monoclinic hafnium oxide, Lu substitutional on Hf complexed with a C substitutional on O (Lu_Hf–C_O), in its lowest form at each charge by DD-r²SCAN (remark: the supercell may bias an open shell's anisotropy; not checked against measurements) => slope of the defect formation energy versus biaxial strain in the (001) plane (tensile positive) for charge state 0 -218 meV/%, strain derivative of the defect formation energy under uniaxial tension along [100], charge state 0 -102 meV/%
monoclinic ZrO2 (space group P21/c), N on O's site next to Ta on Zr's site, in its lowest form at each charge by DD-r²SCAN (remark: the supercell may bias an open shell's anisotropy; not checked against measurements) => slope of defect formation energy vs. (001) biaxial tensile strain, charge state -1, Fermi level at VBM 10 meV/%, strain derivative of the defect formation energy under uniaxial tension along [100], charge state -1, Fermi level at the VBM -46 meV/%
α-alumina (space group #167), native O interstitial complexed with an Y substitutional on Al (Oᵢ–Y_Al), in its lowest form at each charge by DD-r²SCAN (remark: the supercell may bias an open shell's anisotropy; not checked against measurements) => slope of defect formation energy vs. (001) biaxial tensile strain, charge state +1, Fermi level at VBM -631 meV/%, dE_f/dε for uniaxial stress ∥ [100] (ε > 0 in tension, q = +1, EF = E_VBM, min. over orientations) -260 meV/%, max ∂E_form/∂ε for [100] uniaxial stress, tension positive, maximum taken over orientations, charge state q = +1, εF = VBM -170 meV/%
low quartz (silica), Mg substitutional on Si complexed with a C substitutional on O (Mg_Si–C_O), in its lowest form at each charge by DD-r²SCAN (remark: the supercell may bias an open shell's anisotropy; depends on the cell's size; not checked against measurements) => slope of defect formation energy vs. (001) biaxial tensile strain, charge state -1, Fermi level at VBM 57 meV/%, dE_f/dε for uniaxial stress ∥ [100] (ε > 0 in tension, q = -1, EF = E_VBM, min. over orientations) -78 meV/%, max ∂E_form/∂ε for [100] uniaxial stress, tension positive, maximum taken over orientations, charge state q = -1, εF = VBM 109 meV/%
cassiterite (tin dioxide), Ir substitutional on Sn (Ir_Sn), in its lowest form at each charge by DD-r²SCAN (remark: the supercell may bias an open shell's anisotropy; not checked against measurements) => slope of defect formation energy vs. (001) biaxial tensile strain, charge state +1, Fermi level at VBM 119 meV/%, strain derivative of the defect formation energy under uniaxial tension along [100], charge state +1, Fermi level at the VBM 24 meV/%
C-type yttrium oxide, Zr substitutional on Y complexed with a Ca substitutional on Y (Zr_Y–Ca_Y), in its lowest form at each charge by DD-r²SCAN (remark: the supercell may bias an open shell's anisotropy; not checked against measurements) => lowest (most negative or least positive) strain derivative of the formation energy among defect orientations, (001) biaxial tension, charge state +1, Fermi level at the valence band maximum 25 meV/%, maximum dE_f/dε over defect orientations for biaxial tensile strain in the (001) plane, q = +1, EF at the VBM 49 meV/%, dE_f/dε for uniaxial stress ∥ [110] (ε > 0 in tension, q = +1, EF = E_VBM, min. over orientations) -5 meV/%, max ∂E_form/∂ε for [110] uniaxial stress, tension positive, maximum taken over orientations, charge state q = +1, εF = VBM 44 meV/%
magnesium oxide (space group #225), Na substitutional on Mg complexed with a B substitutional on Mg (Na_Mg–B_Mg), in its lowest form at each charge by r2SCAN (remark: the supercell may bias an open shell's anisotropy; not checked against measurements) => lowest (most negative or least positive) strain derivative of the formation energy among defect orientations, (001) biaxial tension, charge state +1, Fermi level at the valence band maximum -135 meV/%, maximum dE_f/dε over defect orientations for biaxial tensile strain in the (001) plane, q = +1, EF at the VBM -103 meV/%, dE_f/dε for uniaxial stress ∥ [110] (ε > 0 in tension, q = +1, EF = E_VBM, min. over orientations) -88 meV/%, max ∂E_form/∂ε for [110] uniaxial stress, tension positive, maximum taken over orientations, charge state q = +1, εF = VBM -9 meV/%
Si2N2O (space group Cmc21), Al on Si's site next to B on Si's site, in its lowest form at each charge by HSE06 (remark: the supercell may bias an open shell's anisotropy; not checked against measurements) => slope of defect formation energy vs. (001) biaxial tensile strain, charge state +1, Fermi level at VBM 119 meV/%, strain derivative of the defect formation energy under uniaxial tension along [100], charge state +1, Fermi level at the VBM 47 meV/%
β-gallium oxide (space group #12), Li substitutional on Ga complexed with a Hf substitutional on Ga (Li_Ga–Hf_Ga), in its lowest form at each charge by DD-r²SCAN (remark: the supercell may bias an open shell's anisotropy; not checked against measurements) => slope of the defect formation energy versus biaxial strain in the (001) plane (tensile positive) for charge state 0 -167 meV/%, strain derivative of the defect formation energy under uniaxial tension along [100], charge state 0 -49 meV/%
zircon-type hafnium silicate, N substitutional on O complexed with a La substitutional on Hf (N_O–La_Hf), in its lowest form at each charge by r2SCAN (remark: the pair may not be bound; the supercell may bias an open shell's anisotropy; not checked against measurements) => slope of defect formation energy vs. (001) biaxial tensile strain, charge state -1, Fermi level at VBM -399 meV/%, dE_f/dε for uniaxial stress ∥ [100] (ε > 0 in tension, q = -1, EF = E_VBM, min. over orientations) -200 meV/%, max ∂E_form/∂ε for [100] uniaxial stress, tension positive, maximum taken over orientations, charge state q = -1, εF = VBM -178 meV/%
cubic calcium fluoride, Na substitutional on Ca complexed with a Na substitutional on Ca (Na_Ca–Na_Ca), in its lowest form at each charge by DD-r²SCAN (remark: the supercell may bias an open shell's anisotropy; not checked against measurements) => lowest (most negative or least positive) strain derivative of the formation energy among defect orientations, (001) biaxial tension, charge state -1, Fermi level at the valence band maximum -80 meV/%, maximum dE_f/dε over defect orientations for biaxial tensile strain in the (001) plane, q = -1, EF at the VBM 1 meV/%, dE_f/dε for uniaxial stress ∥ [110] (ε > 0 in tension, q = -1, EF = E_VBM, min. over orientations) -23 meV/%, max ∂E_form/∂ε for [110] uniaxial stress, tension positive, maximum taken over orientations, charge state q = -1, εF = VBM 0 meV/%
rhombohedral perovskite lanthanum aluminate, Si substitutional on Al complexed with a Mg substitutional on Al (Si_Al–Mg_Al), in its lowest form at each charge by HSE06 (remark: rough, as the host's stress is far from linear; the supercell may bias an open shell's anisotropy; not checked against measurements) => slope of defect formation energy vs. (001) biaxial tensile strain, charge state +2, Fermi level at VBM -164 meV/%, dE_f/dε for uniaxial stress ∥ [100] (ε > 0 in tension, q = +2, EF = E_VBM, min. over orientations) -47 meV/%, max ∂E_form/∂ε for [100] uniaxial stress, tension positive, maximum taken over orientations, charge state q = +2, εF = VBM -19 meV/%
hexagonal lanthanum oxide (space group #164), Y substitutional on La complexed with an Y substitutional on La (Y_La–Y_La), in its lowest form at each charge by r2SCAN (remark: the supercell may bias an open shell's anisotropy; not checked against measurements) => slope of defect formation energy vs. (001) biaxial tensile strain, charge state -1, Fermi level at VBM 46 meV/%, dE_f/dε for uniaxial stress ∥ [100] (ε > 0 in tension, q = -1, EF = E_VBM, min. over orientations) 4 meV/%, max ∂E_form/∂ε for [100] uniaxial stress, tension positive, maximum taken over orientations, charge state q = -1, εF = VBM 15 meV/%
rutile GeO2 (space group P42/mnm), Ga on Ge's site next to Si on Ge's site, in its lowest form at each charge by DD-r²SCAN (remark: the supercell may bias an open shell's anisotropy; not checked against measurements) => slope of the defect formation energy versus biaxial strain in the (001) plane (tensile positive) for charge state 0 -1 meV/%, strain derivative of the defect formation energy under uniaxial tension along [100], charge state 0 0 meV/%